First-principles data

formula  space group  system  method  remark  result
Ti4AlSi4Ge3  C2  -  SCAN  doubtful: it includes the strain energy of another functional's geometry  energy of mixing from TiSiGe and TiAlSi in the Fdd2 structure -12.49 meV/atom
cubic trivanadium silicide  -  zinc substitutional on silicon (Zn_Si), 12.5% Zn  PBEsol  -  lattice constant a 4.671 Å; mean distance from the doped site to its 12 nearest neighbours 2.657 Å; change in volume per atom 0.503 %